Calculated properties

chalcopyrite copper gallium diselenide (#122)
functional: the RPA on formation and cohesion (on r2SCAN's orbitals)
random-phase-approximation (RPA) formation energy: -0.61 eV atom⁻¹
RPA atomization energy per atom: 3.29 eV atom⁻¹
measured: formation enthalpy = -316.6 kJ/mol, cohesive energy = 3.456 eV per atom (heat of atomization)